| compound | system | functional | remark | result |
|---|---|---|---|---|
| amorphous In-Ga oxide (In:Ga = 1:1) | Ga atom (bonded to 4 O; 3.90 Å from the defect) at an O vacancy holding two H (charge 0; as two H on metals; the missing O was bonded to 2 In and 1 Ga; nearest metals Ga at 1.9 Å, In at 2.1 Å, In at 2.2 Å, Ga at 3.6 Å and In at 3.7 Å) | DFT-r2SCAN | not checked against measurements; a learned potential made the glass; with the core hole its sign may differ | initial-state gallium 1s core-electron binding energy minus its mean value in the film without defects 0.29 eV; Ga 1s BE shift (initial state only, same atom, defective minus pristine) -0.01 eV |
| wurtzite-type Ga<sub>0.75</sub>Sc<sub>0.25</sub>N with lutetium substituted on 4.17% of the cation sites | stress-free, one quasi-random Ga34Sc12Lu2N48 cell | DFT-HSE06 | not checked against measurements | static dielectric constant perpendicular to c at fixed strain 10.18; c-axis static dielectric constant, strain-clamped 12.45 |